Calculated properties

Within PBE0, Ag4TaVP2O12 (Cm) (remark: doubtful: it includes the strain energy of another functional's geometry) is found to have an energy of mixing from Ag2VPO6 and Ag2TaPO6 in the C2/m structure of 7.919 meV/atom.